DFT results

- NbWCo6 in P-3m1: DFT-r2SCAN calculated energy gap 0.00 eV
- GaAlCoY in Cmc2_1: vdW-DF-cx calculated energy gap 0.00 eV
- C4H6N2O4 in P-1, P = 1 GPa: PBE0 calculated energy gap 5.39 eV
- 1T-SnSe2 in P-3m1: HSE06+D3 calculated energy gap 1.41 eV [experimental value: band gap = 1.03 eV (CdI2 type, single crystal, 77 K, indirect, forbidden transitions, phonon energy ignored, optical absorption edge)]
- ZnS in P63mc: DFT-r2SCAN calculated energy gap 2.73 eV [experimental value: ZnS (sphalerite, F-43m): band gap = 3.6 eV]
- CuPbF4 in C2/m: PBEsol+SOC calculated energy gap 0.78 eV
- BiN2F5 in Immm, +1.5% biaxial strain parallel to (100): GW (G0W0@r2SCAN) calculated energy gap 6.69 eV
- C6H8As2 in P2_1/c: HISS+SOC calculated energy gap 2.02 eV